Calculated properties

Task: estimate the r²SCAN+rVV10 result for tetragonal NbOF₃ (niobium oxytrifluoride) [I4̄, no. 82].
Answer: formation energy from the elements -3.25 eV/atom

Q: What does r2SCAN meta-GGA give for rhombohedral K₂Ni₃S₂ [R3̄m, no. 166]?
A: The density ρ is 3.22 g/cm3, the formation energy with respect to competing phases is 313 meV/atom, the energy of cohesion is 3.50 eV/atom and the total density of states (TDOS) at E_F is 0.41 per eV per atom.

Task: estimate the r²SCANh result for tetragonal Cu₄B₁₂S₇ [I4₁, no. 80].
Answer: formation energy from the elements -0.38 eV/atom

Task: estimate the GGA-PBEsol result for tetragonal ThTc₂Ru₂B₄ [P4₂, no. 77].
Answer: density ρ 9.90 g/cm3 and total density of states (TDOS) at E_F 0.81 per eV per atom